At the HSE06 hybrid DFT level, Fe1 Mg3 O20 Ru3 Sb2 Te1 (Cmm2) shows a theoretical VBM–CBM gap of 0.73 eV.